Computed values

* CdZnSiAs$_{2}$S in Cmc2$_{1}$, #36: HSEsol formation energy -0.41 eV per atom